DFT results

Ba₂AlTaO₆ (space group #225) (at 2 GPa) was studied in HSE06, where its calculated minimum vertical band gap equals 5.192 eV.